interstitial oxygen near the interface of SiO2 with Si0.5Ge0.5(001) pseudomorphically strained to Si, 0.8 Å into the Si0.5Ge0.5 from interface 2, bonded to 2 Si at charge 0, bonded to 2 Si at charge -2 / HISS (remark: one site in one model; one charge is only metastable; the defect moves or rebonds away from this site; not converged with the cell's size; its depth differs with its charge; the same calculation in HSE06 missed its lab check) / defect transition level (0/-1) above EV of Si0.5Ge0.5 3.51 eV / defect transition level (0/-2) above EV of Si0.5Ge0.5 2.24 eV